Simulation summary

formula, space group, system, method, remark, result
Hf–O bond cleavage in Hf(OH)3-OHf(OH)3 (a cluster model of HfO2) by H3PO4 in aqueous solution, -, "4 added explicit waters, c(etchant) = 1 mol/L, via initial addition of the new group to the metal", LC-ωPBE-D3(BJ)/SMD//B3LYP-D4, "this method missed its lab check; the change with temperature is unreliable; the metal has fewer neighbors than in many solids, so may react far more easily than its film; the metal may hold too few waters; ωB97M-V's barriers on metals are below measured ones; forms with a further bridge, which can be much lower, were left out", log10 of the Eyring rate constant per bond (s⁻¹) at 80 °C and 1 M etchant 5.2; log10 of the Eyring rate constant per bond (s⁻¹) at 160 °C and 1 M etchant 6.7
dissociation of adsorbed CH3CH2I into adsorbed C2H5 and I on CO-precovered Ir(111) (7.8 CO per nm²), -, 1.03 nm² surface supercell, RPBE//rev-vdW-DF2, "the layer rearranges into a higher form than its reference, and a lower one may exist; the barrier may be too high, as the path starts above the reactants' lowest state; further bonds break past the saddle; the reactant is unbound in this method, so this means little", E_a from the adsorbed reactant 1.42 eV
O dangling bond (backed by two Hf) near the interface of amorphous HfO2 on monolayer MoS2, -, "1.5 Å into the amorphous HfO2 from interface 2, total charge 0, reaction: O-H + H′2 → O-H′ + HH′", RPBE + transition-state theory with a kT/h prefactor, one path at one site in one model; may include a change elsewhere in the stack; not checked against measurements, log₁₀ of the forward reaction rate (s⁻¹) including zero-point energy at 125 °C -9.3; log₁₀ of the forward reaction rate (s⁻¹) including zero-point energy at 400 °C 0.0; zero-point-corrected log10 of the reverse reaction rate in s⁻¹ at 125 °C -5.2; zero-point-corrected log10 of the reverse reaction rate in s⁻¹ at 400 °C 2.4
O-site F dopant in amorphous InGaZnO (In/Ga/Zn = 3/2/1), -, "on a fourfold-coordinated O site with Ga (1.98, 2.11 Å) and In (2.12, 2.19 Å) neighbors in the defect-free host", HISS, a learned potential made the glass; not checked against measurements; one site in one model, "Fermi level, counted upwards from the conduction band minimum, at which the ion takes two electrons and parts into a neutral O vacancy and a distant ion (charge +1) 0.31 eV"
CH3C(CH2)NH2 adsorbed on Co/Si-terminated CoSi2(110), -, -, rev-vdW-DF2, this method missed its lab check on binding energies, "ΔG_ads (harmonic approximation, 200 °C, 10 Pa) -0.21 eV; ΔG_ads (harmonic approximation, 300 °C, 10 Pa) 0.09 eV; ΔG_ads (harmonic approximation, 400 °C, 10 Pa) 0.38 eV"
Cu, Fm-3m, "Ta_Cu–P_Cu defect pair, separated by 3.59 Å, their lattice sites by 3.57 Å, 4 host atoms adjacent to both, 108-site supercell", RPBE on rescaled r2SCAN geometries, the same calculation in r2SCAN missed its lab check on indium's pairs in Cu and Ag, binding energy (positive for attraction) -0.090 eV
diamond cubic Si, Fd-3m, "Ga on Si's site next to interstitial Cr, charge +1, spin 2, about Cs symmetry, nucleus: Ga with 4 Si at 2.33 to 2.54 Å and 1 Cr at 2.46 Å, part of the defect, 2.46 Å from the atom with the most spin", HSE06, the isotropic part lacks core polarization, gallium-69 contact hyperfine constant -22.9 MHz; Ga-69 dipolar hyperfine constant A_dip (A∥ = A_iso + 2A_dip) -6.65 MHz
bare Mo(110), -, "C atom (bonded to H and 2 C, and to 2 Mo of the surface) of intact adsorbed 2,2,6,6-tetramethyl-3,5-heptanedione (enol), coverage 0.65 per nm²", r2SCAN on r2SCAN+rVV10 geometries, -, "ground-state Bader charge of C -0.24 e; C Bader charge (core-hole state, incl. hole charge) -1.23 e; number of electrons gained by the adsorbate on core-hole formation from Bader analysis, which overestimates the charge transfer 0.81"
zinc-blende Si0.5Ge0.5, -, "substitutional P impurity at the Si site adjacent to a Ge monovacancy (PSi–VGe), chemically ordered alloy, total spin moment of 0 μ_B in the -1 charge state and 1 μ_B in the -2 charge state", HSE06, the same atoms are lower as another defect; such values missed their lab check, "lattice relaxation energy in charge state -1, starting from the relaxed structure of charge state -2 0.15 eV; S (q = -1, from the q = -2 geometry) 9.9; effective mode energy in charge state -1, one-dimensional -1/-2 configuration coordinate 15 meV; lattice relaxation energy in charge state -2, starting from the relaxed structure of charge state -1 0.11 eV; S (q = -2, from the q = -1 geometry) 9.0; effective mode energy in charge state -2, one-dimensional -1/-2 configuration coordinate 12 meV"
baddeleyite-type HfO2, -, "substitutional N impurity at the O site adjacent to a substitutional Ta impurity at the Hf site (NO–TaHf), charge +1, spin 1/2, on the O site with 3 Hf at a mean 2.08 Å, about C1 symmetry, nucleus: N with 1 Ta at 2.02 Å and 2 Hf at 2.16 to 2.22 Å, part of the defect and with the most spin", HSE06, this charge is never the stable one, smallest-magnitude principal value of the ¹⁴N hyperfine tensor -17.0 MHz; ¹⁴N principal hyperfine coupling constant (middle by magnitude) -17.7 MHz; ¹⁴N hyperfine A-tensor eigenvalue with the largest absolute value 91.7 MHz; core-polarization correction to the ¹⁴N Fermi-contact hyperfine coupling -36.9 MHz
Al3Zr, I4/mmm, "free-standing [100] NW (diameter 0.62 nm), D023, Al5Zr2 per 7-atom repeat", r2SCAN, "magnetic here, unlike the bulk, perhaps spuriously", "electronic density of states at the Fermi energy, N(E_F) 0.515 states/(eV atom)"
Nb, Im-3m, "in shear on (110) along [1-10], other stresses relaxed", r2SCAN, this method missed its lab check; in r2SCAN an instability sets in before the peak, theoretical strength in shear τ_th (first local maximum of the Cauchy stress) 9.15 GPa; τ_ideal/G 0.152
wurtzite-structure GaN with 25% of its cation sites occupied by Cr, -, "σ = 0, Ga36Cr12N48 SQS (one configuration), lowest path found for P reversal of 48 f.u., no constraint on the path", HSE06 on r2SCAN+rVV10 geometries, "a structure has almost no gap, so the k-mesh may be too coarse; an electronic state is unsure", calculated electronic band gap (at the transition state) 0.80 eV
Ru, P6_3/mmc, "freestanding 1.17-nm-thick (10-10)-oriented thin film, 10-layer slab, Ru-terminated on both sides with an as-cut outer interlayer spacing of 0.78 Å, ordered F adlayer on the top surface at 8.7 atoms/nm², transport along [0001] at 300 K", RPBE on rescaled r2SCAN geometries, not checked against measurements; functionals differ widely on its moments, ballistic conductance per width G/W at -0.2 eV relative to the Fermi level 13.7 G₀/nm; ballistic conductance per width G/W at -0.1 eV relative to the Fermi level 13.7 G₀/nm; ballistic conductance per width G/W at +0.1 eV relative to the Fermi level 13.6 G₀/nm; ballistic conductance per width G/W at +0.2 eV relative to the Fermi level 16.2 G₀/nm
RhAl, Pm-3m, "Ga impurity, chemical potentials bounded by the elemental phases or spontaneous vacancy formation, competing compounds not considered", optB86b-vdW on r2SCAN geometries, the same calculation in r2SCAN missed its lab check, "activation energy for Al-vacancy-mediated diffusion at equilibrium under Rh-rich conditions, referenced to the most stable site 1.88 eV; equilibrium activation energy for diffusion by the Al vacancy mechanism, relative to its most stable site (Al-rich limit) 3.61 eV"
bare Ta(110) surface, -, "ordered monolayer of the phosphonic acid C11H25O4P (R-PO(OH)2 → RPO3H* + ½ H2, R = 11-hydroxyundecyl), 2-molecule cell, 5.21 molecules/nm²", rev-vdW-DF2, this kind of calculation missed its lab check; such changes were mostly too negative, ΔWF upon coating -1.87 eV
ordered In0.25Al0.75P, P-43m, "substitutional Ir impurity at the In site (IrIn), alloy with ordered site occupancies", DD-RSH-CAM, a charge may not be stable, minimum stable charge q_min -2 e
(101) surface of α-cristobalite SiO2 with 4.9 Q³ silanols/nm², -, "band of the Si-O stretch of OH bonded to Ga and Si (one mode per cell) at the reacting site after the step O-SiMe3* + GaMe3 → O-GaMe2* + SiMe4 (earlier: SiMe3(NMe2) binds at O-H and loses NMe2 as HNMe2), 1.6 nm² supercell", PBEsol, "not checked against measurements; the product may have lower forms; rough, from few k-points", sum of the two in-plane components of the infrared intensity per cell 200 km/mol
TaN, Fm-3m, "free-standing [100] NW (diameter 0.99 nm), wire stoichiometry Ta16N16, 32 atoms in the 1D unit cell", r2SCAN, "magnetic here, unlike the bulk, perhaps spuriously", average change in bond distances from the unrelaxed bulk cut to the optimized geometry 0.6 %; max. NW cross-sectional width (nucleus to nucleus) 9.1 angstrom
HfZrO4, Pc, "Si on Hf's site next to Si on Hf's site, polar orthorhombic phase, Hf and Zr in alternate (001) planes, charge -1, spin 1/2, about C1 symmetry, nucleus: O with 2 Zr at 2.09 to 2.31 Å and 2 Hf at 2.18 to 2.27 Å, 3.91 Å from the atom with the most spin", DD-PBE0 on HSE06 geometries, this charge is never the stable one, isotropic ¹⁷O HFCC -4.63 MHz; A_dip(¹⁷O) (A∥ = A_iso + 2A_dip) -1.32 MHz; ¹⁷O nuclear quadrupole coupling e²Qq/h -1.15 MHz; spin-up minus spin-down electron count in the atom's Voronoi cell 0.019 electrons
"P-substituted 2H-WSe2 (P63/mmc, 1% of Se replaced, N_P = 3.2×10²⁰ cm⁻³)", -, "layered bulk, neutral dopants in a periodic supercell, undoped r2SCAN+rVV10 lattice parameters, without SOC", r2SCAN on r2SCAN+rVV10 geometries, the same calculation in HSE06 missed its lab check, calculated doping-induced change in the separation of the host-like conduction and valence band edges -0.048 eV
"one Hf atom on free-standing monolayer 1H-MoTe2 with two Te vacancies, one in each face and as close as they can be", -, -, r2SCAN+rVV10, this method missed its lab check; the saddle is unconfirmed, transition-state energy for penetration relative to the free atom -5.44 eV; ΔE_TS for passing through the sheet (ref. bulk Hf) 1.25 eV; energy at the top of the pass-through path measured from the adatom state on the pristine monolayer -3.29 eV
2D MoS2 (one monolayer thick) after swapping 8.6 S atoms per square nanometre for Cl, -, surface unit cell of 1.40 nm², r2SCAN+rVV10, "a rebuilt layer, which a real surface needn't reach", "valence band edge of the slab, referenced to the vacuum level -4.92 eV; LUMO level of the slab relative to vacuum -4.49 eV"
gaseous RuH2(PF3)2, -, name: dihydridobis(trifluorophosphine)ruthenium, binary-encounter-Bethe (BEB) theory on Hartree-Fock orbitals with an ωB97M-V threshold, not checked against measurements, 10 eV total electron ionisation (EI) cross-section 0.105 Å²
amorphous oxide with a metal composition of In:Ga:Zn = 3:1:1, -, "Ga atom (bonded to 5 O; 3.22 Å from the defect) at an O vacancy with one H 2.7 Å away (charge -1; as H on metal; the missing O was bonded to 2 In and 1 Ga; the metals nearest to the vacant site are In at 1.5 Å, Ga at 1.7 Å, In at 2.9 Å, Zn at 3.2 Å and In at 3.3 Å)", HSE06 on r2SCAN geometries, "such values missed their lab check; a learned potential made the glass; metals trap two of the electrons, and in HSE06 such forms are almost never as stable as charge +1; includes a lasting rearrangement of the glass", ⁷¹Ga quadrupole coupling constant (C_Q) -16.3 MHz
HfSiO4, I41/amd, "F on O's site next to a vacancy of O, charge -2, spin 1/2, about Cs symmetry, nucleus: O with 1 Si at 1.75 Å and 2 Hf at 2.08 to 2.20 Å, 3.91 Å from the atom with the most spin, mean of 2 alike", DD-PBE0 on HSE06 geometries, -, isotropic ¹⁷O HFCC -21.9 MHz; A_dip(¹⁷O) (A∥ = A_iso + 2A_dip) -1.63 MHz; spin-up minus spin-down electron count in the atom's Voronoi cell 0.014 electrons
glassy ZnSnO3, -, one H2O molecule, transition-state theory on r2SCAN+rVV10, "not checked against measurements; a learned potential made the glass; may hold only below about 10^5 Pa; for the intact gas, which may also react with the glass; may be too low, as a cell with no path isn't counted; uncertain by an order of magnitude or more; a real film may be far more permeable", "log10 molar permeability in mol/(m s Pa), 25 °C, dilute gas, median of one model cell -59.9"
ZnO, P6_3mc, "B4 phase, fixed isotropic pressure 4 GPa, tensile axis [0001], all other stresses relaxed, hydrostatic state as the reference for stress and strain", PBEsol, not checked against measurements, "theoretical tensile strength, taken at the first true-stress peak 34.3 GPa; engineering strain at the peak of the tensile stress–strain curve 20 %"
glassy TeO2, -, "reaction Te-O + NH3 → Te-NH2 + H-O of one molecule with one Te-O bond, TS for attack on Te with 4 O ligands, at one bond of length 1.95 Å selected for a low transition state, leaving O attached to 2 Te at 134° relative to the bond", r2SCAN+rVV10, a learned potential made the glass; leaves out any barrier to the bond's final parting, imaginary wavenumber ν̃‡ with the spectator glass atoms fixed 652 1/cm; Te–O distance (attacked atom to leaving atom) 2.32 angstrom; distance between the attacked Te and the N of the molecule 2.10 angstrom; r(N_mol···H_transferred) 1.32 angstrom; O(leaving)–H(transferred) distance 1.15 angstrom
adsorbate-free GaN(10-10), -, "reaction NH3(g) → NH2* + H* (dissociative adsorption; NH2 goes to the B atom and H to the N atom) at two bonded surface atoms (bare B and bare N), surface cell area 1.32 nm²", r2SCAN+rVV10, this method missed its lab check on barriers; a higher saddle may lie on the way; the adsorbed state is at another site, transition-state energy relative to the adsorbed state 1.78 eV
amorphous InGaZnO4 surface model (OH coverage = 6.9 nm⁻²), -, "band of the antisymmetric Sn-C stretch of CH3 bonded to Sn (2 modes per cell) at the reacting site before the step O-SnMe3* + H2O → O-SnMe2(OH)* + CH4 (earlier: SnMe4 binds at O-H and loses Me as CH4), 1.2 nm² supercell", rev-vdW-DF2, "not checked against measurements; one small patch, and a learned potential made the glass", out-of-plane IR intensity per cell 5.4 km/mol
"HCOOH adsorbed at the fluorinated (-111) face of monoclinic ZrO2, 18.0 F per square nanometre", -, "non-dissociative adsorption, θ = 0.75 nm⁻²", r2SCAN+rVV10, "the surface is metastable, as it has a lower form; a bond of the surface opens", "E_def(surface) 0.68 eV; distortion energy of the adsorbate, E_dist,ads 0.15 eV; interaction energy between the distorted adsorbate and distorted surface -2.06 eV; nonlocal dispersion contribution to the adsorption energy -0.23 eV; change in zero-point energy upon adsorption 0.07 eV; highest normal-mode wavenumber of the adsorbate in the harmonic approximation 3143 1/cm"